Calculations on Pb substituting for Cr in WCr2P3 [P-6m2] (1 in 8) with r2SCAN+rVV10 yield a substitution energy of 6.1 eV.
With r2SCAN, we obtain for Pb replacing Ag in silver aluminium selenide (AgAlSe2) [I212121] ((100)-oriented, in-plane biaxial strain of -1.5%, 1 of 8 sites doped) a substitution energy of 1.8 eV.
With PBEsol, we obtain for B replacing C in lutetium zinc tin carbide (Lu6ZnSnC2) [P4/mmm] (1 of 6 replaced) (remark: doubtful) a substitution energy of 1.5 eV.
With PET-OMat-S (machine-learned potential), we obtain for In replacing Ge in cadmium germanium phosphide (CdGeP2) [R3m] (1 of 7 replaced) a substitution energy of -0.5 eV.
With MACE-MPA-0 (machine-learned potential), we obtain for Hg replacing Al (next to 6 Al and 8 Ru) in Ru-Al compound Ru2Al3 [I4/mmm] (1 of 15 replaced) a substitution energy of 2.8 eV.
Calculations on Ga replacing Ir in ruthenium iridium nickel silicide (RuIr2NiSi8) [Cmmm] (1 of 4 replaced) with r2SCAN yield a substitution energy of 2.6 eV.
Calculations on Zn replacing Al (next to 9 Al, 2 Mo and 3 Ru) in Mo-Ru-Al compound MoRuAl4 [Cmmm] (1 of 24 replaced) with PBE yield a substitution energy of 0.9 eV.
Calculations on Cl replacing C (next to 6 Zr) in ordered Zr0.75Ti0.25C [Pm-3m] (1 of 16 replaced) with PET-OMAD-S (machine-learned potential) yield a substitution energy of -0.3 eV.
Calculations on Ti substituting for Al (next to 4 P) in Al2PAs [P-4m2] (1 in 16) with r2SCAN yield a substitution energy of 0.8 eV.
Calculations on Si replacing Ga (site 2 of 2) in ordered Ga0.4Al0.6As [Cm] (1 of 6 replaced) with rVV10 (remark: doubtful: it includes the strain energy of another functional's geometry) yield a substitution energy of 1.4 eV.
Calculations on Te replacing I (site 3 of 4) in silver indium iodide (AgInI4) [P-3m1] (1 of 24 replaced) with LDA (remark: doubtful: it includes the strain energy of another functional's geometry) yield a substitution energy of 0.7 eV.
With PBE, we obtain for Sn replacing In (next to 1 As and 3 Sb) in In2AlAsSb2 [P3m1] (1 of 8 replaced) (remark: doubtful) a substitution energy of 0.5 eV.
Calculations on Sb replacing Te in InGaSeTe [R3m] (1 of 7 replaced) with PBE+D3(BJ) yield a substitution energy of 1.0 eV.
Calculations on N substituting for O (site 3 of 3) in TiSi2O6 [C2] (1 in 24) with r2SCAN (remark: doubtful: it includes the strain energy of another functional's geometry) yield a substitution energy of 5.4 eV.
Calculations on Sb replacing Ge (site 2 of 3) in ordered Ge1.5Si1.5N4 [Pm] (1 of 6 replaced) with PBE+D3(BJ) (remark: doubtful: it includes the strain energy of another functional's geometry) yield a substitution energy of 4.0 eV.
Calculations on S replacing N (next to 4 Nb and 2 Ta) in ordered Ta0.5Nb0.5N [Imm2] (1 of 16 replaced) with r2SCAN yield a substitution energy of 2.6 eV.